## a-In–Ga–Zn–O with cation ratio In:Ga:Zn = 1:3:6, O atom (bonded to 1 Ga and 3 Zn; 2.89 Å from the defect) at an O vacancy holding two H (charge +2; as one H on metal and a hydroxyl; the missing O was bonded to 1 In, 1 Ga and 1 Zn; nearest metals Ga at 2.1 Å, Zn at 2.5 Å, In at 2.7 Å, Zn at 3.3 Å and Ga at 3.5 Å)
LAK on r2SCAN geometries results
remark: such values missed their lab check; a learned potential made the glass
oxygen-17 quadrupolar coupling C_Q: -1.39 MHz

## Mo$_{3}$Al in Pm-3n, Ru-for-Mo substitution
RPBE + defect scattering theory results
remark: not checked against measurements
Δρ$_{0}$/c in the dilute limit: 13.7 μΩ cm per at.%

## substitutional N at the O site in low-density amorphous InGaZnO$_{4}$ (ρ = 5.24 g/cm³), on a threefold O site with Zn (1.86, 1.89 Å) and In (2.05 Å) neighbors in the defect-free host, Fermi energy at the conduction band edge, with respect to ½N$_{2}$ and ½O$_{2}$
HSE06 (relaxed in HSE06) results
remark: a learned potential made the glass; not checked against measurements, and a related check on crystals missed; one site in one model
ΔE$_{f}$ (charge +1): 5.74 eV
ΔE$_{f}$ (charge 0): 4.32 eV
ΔE$_{f}$ (charge -1): 3.67 eV

## C16 CuAl$_{2}$, Ir-for-Al substitution
RPBE results
remark: not checked against measurements
trace of the relaxation volume tensor: -5.6 Å3
slope of the defect formation energy versus biaxial strain in the (001) plane (tensile positive): -30 meV/%
∂E$_{form}$/∂ε for [100] uniaxial loading with free lateral relaxation, tensile strain positive: -10 meV/%

## Ni(CO)$_{4}$ adsorbate on the NiAl(110) slab with mixed Al–Ni termination and a pre-existing adlayer of 3.2 CH$_{3}$ units per nm², slab cell with a surface area of 0.94 nm²
rev-vdW-DF2 results
remark: this method missed its lab check on clean surfaces; it may split as it lands
surface binding energy of the adsorbate, E$_{b}$ (negative if bound): -1.85 eV

## isolated Cr atom on suspended graphene with a 555-777 reconstructed double vacancy
r2SCAN+rVV10 results
remark: this method missed its lab check
depth of the deepest binding site below the free-atom energy (positive if bound): 1.68 eV
transition-state energy for penetration relative to the free atom: 1.58 eV
lowest-energy-site energy with respect to bulk chromium: 2.07 eV
transition-state energy for passing through the sheet, relative to bulk Cr: 5.33 eV
most favorable site energy, adatom on the perfect sheet as reference: -1.26 eV
energy at the top of the pass-through path measured from the adatom state on the pristine monolayer: 2.00 eV

## clean (0001) facet of Ru, tetrakis(dimethylamido)hafnium adsorbed on a full inhibitor layer of butylamine (bound by BuNH2 → C4H10N* + ½ H2; 2.5 per nm²), less one molecule per cell,, 10 Pa gas pressure, 1.57 nm² cell
transition-state theory on r2SCAN+rVV10 results
remark: not checked against measurements; with estimated vibrations
log10 of the equilibrium fractional coverage by the intact molecule at 250 °C, ignoring reactions: -0.5

## a-In–Ga–Zn–O with cation ratio In:Ga:Zn = 2:1:1, O atom (neighbours Ga at 1.84 Å (which has 3 O), Ga at 1.89 Å (4 O), In at 2.18 Å (6 O); 3.28 Å from the defect) at an O vacancy (charge +1; the missing O was bonded to 1 Ga and 2 Zn; nearest metals Ga at 1.8 Å, Zn at 2.0 Å, Zn at 2.8 Å, Zn at 3.0 Å and Zn at 3.3 Å)
r²SCAN results
remark: a learned potential made the glass; this form is never the stable one in HSE06
s-orbital spin population in the atom's PAW sphere: 0.005 electrons
p component of the local spin magnetization in the PAW sphere: 0.054 electrons

## oxygen substituted for one titanium atom lying 4.2 Å beneath the aluminum-terminated (110) surface of gamma TiAl, (hkl) based on the 4-atom cell, O displaced from the site after relaxation
BEEF-vdW on rescaled rev-vdW-DF2 geometries results
remark: the same calculation in rev-vdW-DF2 missed its lab check on pure metals
E$_{sub}$ (O from H$_{2}$O(g) − H$_{2}$(g), Ti to Ti(s)): 0.40 eV

## tetragonal PbTiO$_{3}$ in P4mm, Sb-for-Pb substitution
r²SCAN results
Bader charge of the Sb atom in charge state +3: 2.97 e
Bader charge of the Sb atom in charge state +1: 2.00 e

## amorphous SiOCN with 11% H (modelled as Si40O40N18C10H14), one CO molecule, at one cell's lowest site, centred 3.15 Å from the nearest atom of the undisturbed glass, closest contact O to H 2.95 Å
rev-vdW-DF2 on r2SCAN+rVV10 geometries results
remark: not checked against measurements; the glass is a bond-switching model; for the intact gas, which may also react with the glass
dissolution energy (referenced to the free gas, negative if favorable): -0.38 eV

## monoclinic HfO$_{2}$, space group P21/c, doped with aluminum (12.5% of cation sites) and containing 3.12% compensating oxygen vacancies, lattice-matched to the polar phase's (111) plane under 0% biaxial strain, own minimum-energy orientation, cation disorder from a single Hf$_{28}$Al$_{4}$O$_{62}$ SQS
r²SCAN results
remark: not checked against measurements
⟨ε^S⟩, static relative permittivity: 21.8
clamped static ε$_{⊥}$, with the long axis at approx. 55° and the twofold axis at approx. 55° to the film normal and the normal within its acute angle: 18.0
mean electronic dielectric constant: 4.32
lowest eigenvalue of the clamped static dielectric tensor: 15.2
intermediate principal static dielectric constant (strain-clamped): 19.9
maximum principal value of the clamped static dielectric tensor (constant strain): 30.3